| compound | space group | theory | result |
|---|---|---|---|
| Y3VO6 | Cmc21 | r²SCAN+U with the gap of HSE06, with independent particles | k_film(193 nm) 0.30; film refractive index at 193 nm 2.54 |
| Mg3Zr2O7 | Cmcm | r²SCAN with the gap of HSE06, with independent particles | k_film(193 nm) 0.43; film refractive index at 193 nm 2.65 |
| SrLa5Bi6 | C2/m | r²SCAN+rVV10, with independent particles | k_film(193 nm) 2.23; film refractive index at 193 nm 1.23; film thickness required to reach an optical density of 3 at 193 nm 50 nm |
| orthorhombic NH4MnF3 | - | r²SCAN+U with the gap of HSE06, with independent particles | k_film(193 nm) 0.01; film refractive index at 193 nm 1.64 |
| LiLa5Si4ON10 | P1 | r²SCAN with the gap of HSE06, with independent particles | k_film(193 nm) 1.22; film refractive index at 193 nm 2.46 |
| Ti3O5 | Cmcm | r²SCAN, with independent particles | k_film(193 nm) 1.07; film refractive index at 193 nm 2.20; film thickness required to reach an optical density of 3 at 193 nm 98 nm |
| CuAlGeS4 | I-4 | r²SCAN with the gap of HSE06, with independent particles | k_film(193 nm) 1.20; film refractive index at 193 nm 2.56 |
| Mg2AuGa3 | P3m1 | r²SCAN, with independent particles | k_film(193 nm) 1.92; film refractive index at 193 nm 0.61; film thickness required to reach an optical density of 3 at 193 nm 61 nm |
| BaLa2Cu2O6 | I4/mmm | r²SCAN+U with the gap of HSE06, with independent particles | k_film(193 nm) 0.39; film refractive index at 193 nm 2.37 |
| Ba6Sr2Ni | Fm-3m | r²SCAN, with independent particles | k_film(193 nm) 0.84; film refractive index at 193 nm 0.57 |
| RuIn2Sn2 | C2/m | r²SCAN+rVV10, with independent particles | k_film(193 nm) 2.34; film refractive index at 193 nm 0.96 |
| La9Pb3C2 | P-3m1 | r²SCAN, with independent particles | k_film(193 nm) 1.86; film refractive index at 193 nm 0.65 |
| TaSn2 | Fddd | r²SCAN, with independent particles | k_film(193 nm) 2.90; film refractive index at 193 nm 1.21 |
| KPrSiSe4 | P21 | r²SCAN with the gap of HSE06, with independent particles | k_film(193 nm) 1.60; film refractive index at 193 nm 2.47 |
| A-site-ordered perovskite PrCu3Mn4O12 | - | r²SCAN, with independent particles | k_film(193 nm) 0.93; film refractive index at 193 nm 1.67 |
| LaPdGa6 | P4/mmm | r²SCAN, with independent particles | k_film(193 nm) 2.07; film refractive index at 193 nm 1.01 |
| Ga3PSe3 | Pmn21 | r²SCAN with the gap of HSE06, with independent particles | k_film(193 nm) 2.44; film refractive index at 193 nm 2.14 |
| PrZn2Ge2 | I4/mmm | r²SCAN, with independent particles | k_film(193 nm) 2.41; film refractive index at 193 nm 0.87 |
| orthorhombic GdAlO3 | - | r²SCAN with the gap of HSE06, with independent particles | k_film(193 nm) 0.00; film refractive index at 193 nm 2.26 |
| Ba4Ga2O7 | P21/c | r²SCAN with the gap of HSE06, with independent particles | k_film(193 nm) 0.42; film refractive index at 193 nm 2.48 |
| K2Mn3(HPO3)4 | R-3m | r²SCAN+U with the gap of HSE06, with independent particles | k_film(193 nm) 0.02; film refractive index at 193 nm 1.92 |
| Ba2Cu3Ge5 | Ibam | r²SCAN, with independent particles | k_film(193 nm) 2.10; film refractive index at 193 nm 1.23; film thickness required to reach an optical density of 3 at 193 nm 53 nm |
| CdBeSi2N4 | I-4 | r²SCAN with the gap of HSE06, with independent particles | k_film(193 nm) 0.55; film refractive index at 193 nm 2.74 |
| MgB2C2 | Pnnm | r²SCAN with the gap of HSE06, with independent particles | k_film(193 nm) 1.25; film refractive index at 193 nm 1.72 |
| Li2Mn3(BO3)3 | P-1 | r²SCAN+U with the gap of HSE06, with independent particles | k_film(193 nm) 0.23; film refractive index at 193 nm 1.96 |
| Ca2VO3 | P-3m1 | r²SCAN+U with the gap of HSE06, with independent particles | k_film(193 nm) 0.33; film refractive index at 193 nm 2.38 |
| KAg3Zn2 | P6/mmm | r²SCAN, with independent particles | k_film(193 nm) 1.14; film refractive index at 193 nm 0.95 |
| RuN2 | Pnnm | r²SCAN, with independent particles | k_film(193 nm) 1.96; film refractive index at 193 nm 1.14; film thickness required to reach an optical density of 3 at 193 nm 57 nm |
| Ti3W2O12 | Pbcn | r²SCAN with the gap of HSE06, with independent particles | k_film(193 nm) 1.46; film refractive index at 193 nm 1.88 |
| NdRh6Sb4 | P-6m2 | r²SCAN+rVV10, with independent particles | k_film(193 nm) 1.95; film refractive index at 193 nm 1.93 |
| Ba2V3O8(OH) | P21/m | r²SCAN+U with the gap of HSE06, with independent particles | k_film(193 nm) 0.74; film refractive index at 193 nm 2.30 |
| Ba8Bi4H2O | I4/mmm | r²SCAN with the gap of HSE06, with independent particles | k_film(193 nm) 1.58; film refractive index at 193 nm 1.20 |